Calculated properties

Experimentally, MnAl (τ, P4/mmm) has an ordered moment of 1.94 μB (for Mn). Within hybrid DFT (HSE06), MnAl (Pm-3m) is found to have a density of states N(E) averaged over approximately E_F ± 0.2 eV of 0.315 states/eV per atom, a degree of spin polarisation around E_F of -56.25 % and a largest on-site spin moment of 3.909 Bohr magnetons.
tetragonal TaMoN (P4/nmm, #129) (at the lattice parameters of ZrTaN) was studied in mBEEF, where its density of states N(E) averaged over approximately E_F ± 0.2 eV equals 0.599 states/eV per atom.
Cu3Au-type Pt₃Zn (at the lattice parameters of MnPt₃) was studied in AM05+SOC, where its density of states N(E) averaged over approximately E_F ± 0.2 eV equals 0.935 states/eV per atom.
Within DFT (LDA), trigonal Mn₂TiS₆ (P-3m1, #164) is found to have a density of states N(E) averaged over approximately E_F ± 0.2 eV of 0.421 states/eV per atom, a degree of spin polarisation around E_F of -20.12 % and a largest on-site spin moment of 2.763 Bohr magnetons.
orthorhombic SnInAg₂Ba (Imm2, #44) was studied in hybrid DFT (HSE06), where its density of states N(E) averaged over approximately E_F ± 0.2 eV equals 0.353 states/eV per atom.
Within DFT (r2SCAN), Ga2AlP2As (P-3m1) (at 1.5 GPa) is found to have a density of states N(E) averaged over approximately E_F ± 0.2 eV of 0.384 states/eV per atom.
Within DFT-PBEsol, tetragonal Pd₂Zr (I4/mmm, #139) is found to have a density of states N(E) averaged over approximately E_F ± 0.2 eV of 0.614 states/eV per atom and an average v_F of 3.859 10⁵ m/s.
Within hybrid DFT (HSE06), Y4In2O (I4/mmm) (remark: doubtful: the average over energy may be far from the value at the Fermi level itself, and can even change the other way) is found to have a density of states N(E) averaged over approximately E_F ± 0.2 eV of 0.179 states/eV per atom.
tetragonal AlInLa₂ (P4/mmm, #123) was studied in WC, where its density of states N(E) averaged over approximately E_F ± 0.2 eV equals 0.529 states/eV per atom and its average v_F equals 3.249 10⁵ m/s.
Within DFT (r2SCAN), cubic GaCuRhTi (F-43m, #216) (biaxially strained by -2.4% in the (111) plane) is found to have a density of states N(E) averaged over approximately E_F ± 0.2 eV of 0.732 states/eV per atom, an average v_F of 3.048 10⁵ m/s, an E_strain of 15.64 meV/atom and a mean in-plane normal stress in the tension-positive convention of -7.412 GPa.
Within r2SCAN+SOC, tetragonal CuRuTi (I4mm, #107) is found to have a density of states N(E) averaged over approximately E_F ± 0.2 eV of 0.840 states/eV per atom and an average v_F of 2.547 10⁵ m/s.
tetragonal Ga₂InGe (P4/mmm, #123) was studied in DFT (r2SCAN) (remark: doubtful), where its density of states N(E) averaged over approximately E_F ± 0.2 eV equals 0.362 states/eV per atom and its average v_F equals 12.43 10⁵ m/s.
monoclinic PbSi₃C₃Sn (Pm, #6) was studied in DFT (LDA), where its density of states N(E) averaged over approximately E_F ± 0.2 eV equals 0.297 states/eV per atom.
Within HSE12, Ir7Ga (Fm-3m) is found to have a density of states N(E) averaged over approximately E_F ± 0.2 eV of 0.446 states/eV per atom.
Within DFT-PBEsol, orthorhombic SnPd₂Mg₂ (Immm, #71) (at the lattice parameters of Mg₂Pd₂Ga) is found to have a density of states N(E) averaged over approximately E_F ± 0.2 eV of 0.386 states/eV per atom.
Within DFT-PBEsol, rhombohedral Si₂GeSn (R3m, #160) (biaxially strained by +0.8% in the (0001) plane) is found to have a density of states N(E) averaged over approximately E_F ± 0.2 eV of 0.071 states/eV per atom, an E_strain of 1.226 meV/atom and a mean in-plane normal stress in the tension-positive convention of 1.134 GPa.